Simulation summary

1. BaPd2Ga(010) surface [Pmmn], 13.9 Å film: HSE06 E_vac − E_F 3.3 eV
2. Ga6AlAs4Sb3 [Cm], selenium at the antimony position (site 3 of 3), 1 in 9: r²SCAN+SOC (remark: doubtful: it includes the strain energy of another functional's geometry) ΔE_sub -0.1 eV
3. Ru4NiAl5 [C2/m]: PBEsol density of states within about 0.4 eV of the Fermi energy 0.585 states/eV per atom
4. Ga2AlN2P [P63mc]: r2SCAN formation energy per atom -0.6 eV per atom
5. Ti3MoRu2 [P4/mmm], gold at the ruthenium position, 1 in 8: MS0 (remark: doubtful: it includes the strain energy of another functional's geometry) ΔE_sub 0.6 eV
6. HfSnS2Se2 [P3m1], tantalum at the tin position (next to 6 Se), 1 in 8: rVV10 (remark: doubtful: the moment doesn't fit the electron count, so bands are partly filled on this k-mesh) theoretical largest E_g near the Fermi energy 0.214 eV, theoretical E_LUMO − E_HOMO 0.000 eV
7. CaTaNO2 [I4/mcm]: MACE-MPA-0 (machine-learned potential) lowest ω_opt(Γ) (< 0 if imaginary) -205.9 1/cm
8. CuSnBiTe3(010) surface [P21/m], 8.5 Å film: r²SCAN+SOC electron affinity χ 4.1 eV
9. Ga7AlP8 [Pm]: HLE16 theoretical largest E_g near the Fermi energy 2.161 eV, theoretical E_LUMO − E_HOMO 2.161 eV
10. CuPtF6 [P-1], gallium at the copper position (site 1 of 2), 1 in 6: r2SCAN a-axis length 4.982 Å, lattice parameter b 4.947 Å, c-axis lattice parameter 9.620 Å, average nearest-neighbor distance at the 6-coordinate dopant site 1.900 Å, change in cell volume per atom 1.185 %
11. Pt3Ag7, (110) surface slab, about 9 Å thick ({111} on the underlying cubic axes), with Cu for the outermost Ag: PBEsol E_vac − E_F 5.1 eV
12. PtBi2 [Pnnm], (001) surface, 10.4 Å film: r²SCAN+SOC theoretical energy band gap 0.0 eV [experiment: bulk PtBi2 (phase not stated): band gap 0 eV (a metal, no gap)]
13. BaCu2Si(10-10) surface [P63/mmc], 3.6 Å film: r²SCAN+SOC (remark: doubtful) density of states within about 0.2 eV of the Fermi energy 0.365 states/eV per atom
14. MgSeO4 [I-4], (100) surface, 10.8 Å film: HSE06 theoretical smallest valence-to-conduction band gap at the same k-point 5.427 eV
15. Zr3Ti5N8 [R-3m], carbon at the nitrogen position (site 3 of 4), 4.17% C: PBEsol density of states within about 0.4 eV of the Fermi energy 0.370 states/eV per atom
16. Mg7In2(11-20) surface [P-31m], 11.0 Å film: HSE06 (remark: doubtful: it includes the strain energy of another functional's geometry) surface formation energy 0.7 J/m²